{"compound": "Si(110):F (1 F per top Si)", "system": "etch step (*Si)SiF3 + H2O(g) → *SiH + SiF3(OH)(g) (H2O breaking the last Si-Si back bond; once the site has reacted with 2 F2), 1.25 nm² cell", "method": "transition-state theory on HSE06-D3(BJ)//r2SCAN+rVV10", "remark": "r2SCAN+rVV10 missed its lab check on barriers", "log10 of the elementary-step rate per free surface site in s⁻¹ from the gas at p = 1 Torr and T = 25 °C": -11.5, "log10 of the elementary-step rate per free surface site in s⁻¹ from the gas at p = 1 Torr and T = 250 °C": -6.2, "log10 of the elementary-step rate per free surface site in s⁻¹ from the gas at p = 1 Torr and T = 600 °C": -3.2, "log10 of the forward rate constant (s⁻¹) at 25 °C, starting from the adsorbed reactant": -5.6, "log10 of the forward rate constant (s⁻¹) at 250 °C, starting from the adsorbed reactant": 0.7}
{"compound": "amorphous In-Ga-Zn-O (In:Ga:Zn = 1:3:6)", "system": "H atom (of a hydroxyl; nearest O at 0.989 and 1.76 Å; its O has Zn at 2.02 Å (which has 4 O), Zn at 2.08 Å (4 O), In at 2.46 Å (5 O)) at interstitial H (charge +1; as a hydroxyl; nearest metals Zn at 2.2 Å, Zn at 2.4 Å, Ga at 2.4 Å, In at 2.7 Å and Zn at 2.8 Å)", "method": "LAK on r2SCAN geometries", "remark": "such values missed their lab check, which had only other elements; a learned potential made the glass", "²H quadrupole coupling constant C_Q [MHz]": 0.222, "asymmetry parameter of the nuclear quadrupole interaction": 0.04}
{"compound": "InAl3P4", "space_group": "P-43m", "system": "Cd on Al's site, an ordered alloy", "method": "r2SCAN with HSE06 band edges", "remark": "a further charge may be stable; this method missed its lab check", "maximum stable charge state [e]": 0.00, "lowest stable net charge [e]": -1}
{"compound": "indium phosphide", "system": "complex of P-site S and P-site O (S_P–O_P), charge +1, spin 1/2, about Cs symmetry, nucleus: In with 4 P at 2.55 to 2.58 Å, 7.05 Å from the atom with the most spin, mean of 2 alike", "method": "PBEsol on HSE06 geometries", "remark": "this charge is never the stable one", "net spin within the atom's Voronoi cell [electrons]": 0.007}
{"compound": "SiO2 (amorphous, OH coverage 4.1 nm⁻²)", "system": "reaction O-H* + SiI4 → O-SiI3* + HI (first ligand exchange), 1.45 nm² cell", "method": "RPBE//r2SCAN+rVV10", "remark": "not checked against measurements; one patch of a glass that a learned potential made", "adsorption energy prior to reaction (negative values indicate binding) [eV]": 0.56, "reaction energy from separated reactants to separated products [eV]": 0.16, "energy of the separated products relative to the separated reactants for the best site identified [eV]": -0.04, "reaction energy from isolated reactants to adsorbed products (before desorption) [eV]": 0.31, "desorption energy of the gas-phase product [eV]": -0.15}
{"compound": "monoclinic hafnium oxide", "system": "complex of Hf-site W and Hf-site Sc (W_Hf–Sc_Hf), charge +2, spin 1/2, about C1 symmetry, nucleus: Sc with 7 O at 2.09 to 2.30 Å, part of the defect, 2.18 Å from the atom with the most spin", "method": "hybrid DFT (HSE06)", "remark": "transition-metal guests' couplings missed their lab check", "⁴⁵Sc hyperfine tensor eigenvalue closest to zero [MHz]": -10.4, "intermediate-magnitude principal value of the ⁴⁵Sc hyperfine tensor [MHz]": -11.3, "largest-magnitude principal ⁴⁵Sc HFCC [MHz]": -12.0, "core spin-polarisation part of the isotropic HFCC of scandium-45 [MHz]": 1.08}
{"compound": "magnesium at a Σ5 (001) twist grain boundary in face-centered cubic rhodium", "system": "substituting for Rh, 1.38 solute atoms per nm²", "method": "PBEsol + Landauer transport", "remark": "the same calculation in r2SCAN missed its lab check on pure metals' clean boundaries; may not be converged", "segregation-induced change in GB specific resistance [fΩ m²]": 0.055, "area-normalized resistance [fΩ m²]": 0.476, "mean electron reflection probability [%]": 53.0, "Landauer conductance per unit cross-sectional area [×10¹⁵ S/m²]": 1.113}
{"compound": "O_i near the SiO2/Si0.75Ge0.25(001) interface, Si0.75Ge0.25 strained to Si", "system": "3.7 Å into the amorphous SiO2 from interface 2, bonded to 1 O + 1 Si at charge 0, bonded to 2 Si at charge -2", "method": "TASK", "remark": "one site in one model; shallow levels aren't counted; the defect moves or rebonds away from this site; its depth differs with its charge", "preferred charge state in the p-type limit (Fermi level at the Si0.75Ge0.25 VBM) [e]": -1, "charge state with the lowest formation energy for E_F at the CBM of Si0.75Ge0.25 [e]": -2}
{"compound": "amorphous In2O3", "system": "O atom (of a hydroxyl; neighbours In at 2.19 Å (which has 6 O), In at 2.27 Å (6 O), In at 2.29 Å (5 O); H at 0.973 Å; 0.97 Å from the defect) at interstitial H (charge -1; as a hydroxyl; nearest metals In at 2.6 Å, In at 2.7 Å, In at 2.7 Å, In at 2.9 Å and In at 3.5 Å)", "method": "DFT (r2SCAN)", "remark": "such values missed their lab check; a learned potential made the glass; it may ionize in a larger cell; metals trap two of the electrons, and in HSE06 such forms are almost never as stable as charge +1; includes a lasting rearrangement of the glass", "C_Q(¹⁷O) [MHz]": -5.70, "asymmetry parameter of the nuclear quadrupole interaction": 0.19}
{"compound": "diffusion of the F interstitial or interstitialcy in bulk rock-salt TiN", "method": "DFT (r2SCAN)", "remark": "not checked against measurements", "migration energy (E_m) [eV]": 1.14}
{"compound": "amorphous indium gallium oxide with an atomic In:Ga ratio of 3:1", "system": "In atom (bonded to 5 O; 3.60 Å from the defect) at an O vacancy with one H 2.3 Å away (charge -1; as H on metal; the missing O was bonded to 3 In; the metals nearest to the vacant site are In at 1.3 Å, In at 2.0 Å, In at 2.5 Å, In at 3.7 Å and In at 3.8 Å)", "method": "DFT (r2SCAN)", "remark": "such values missed their lab check, which had only other elements; a learned potential made the glass; the structure isn't a minimum in HSE06; it may ionize in a larger cell; metals trap two of the electrons, and in HSE06 such forms are almost never as stable as charge +1", "quadrupole coupling constant C_Q of ¹¹⁵In [MHz]": -191, "asymmetry parameter of the nuclear quadrupole interaction": 0.64}
{"compound": "purple plague", "space_group": "Fm-3m", "system": "Co diffusion via vacancies, on Al's site, paired with a vacancy of Al", "method": "optB86b-vdW on r2SCAN geometries", "remark": "the same calculation in r2SCAN missed its lab check", "extrinsic diffusion activation energy (fixed vacancy concentration) [eV]": 0.69}